With r2SCAN on r2SCAN+rVV10 geometries, we obtain for a surface Ru atom (bonded to 9 Ru, and to N of the adsorbate; 0.1 Å above the adsorbate-free surface's top heavy atom; one of 3 alike) beside reacted W(NtBu)2(NMe2)2 (split into C10H24N3W (on Ru) and C2H6N (on Ru)) on adsorbate-free Ru (0001) facet (coverage 0.63 per nm²) (remark: other products may be lower) a Bader charge on Ru in the ground state of 0.11 e, a Ru Bader charge (core-hole state, incl. hole charge) of -0.19 e and an initial-state Ru 3d5/2 CLS range over like atoms (max − min) of 0.07 eV.